First-principles data

* am-InGaZnO4, O atom (bonded to 1 In, 1 Ga and 1 Zn; 3.83 Å from the defect) at an O vacancy (charge +2; the missing O was bonded to 2 Ga and 1 Zn; nearest metals Ga at 2.3 Å, Zn at 2.4 Å, Ga at 2.4 Å, Ga at 3.1 Å and In at 3.5 Å): r²SCAN (remark: such values missed their lab check; a learned potential made the glass) nuclear quadrupole coupling constant C_Q of ¹⁷O 5.26 MHz, quadrupolar asymmetry parameter ηQ 0.76